First-principles data

[r2SCAN+D4] sulvanite-type Cu₃NbTe₄: formation enthalpy = -0.33 eV/atom